Computed values

With vdW-DF3-opt2, we obtain for neutral Zn_{Ga} in rhombohedral SrCa2Zn2Ga2 (R-3m) (28-atom cell) a DOS near EF (about ±0.4 eV) of 0.495 states/eV per atom. With optB88-vdW, we obtain for tetragonal Nb5Au2 (I4/mmm) a DOS near EF (about ±0.4 eV) of 0.921 states/eV per atom.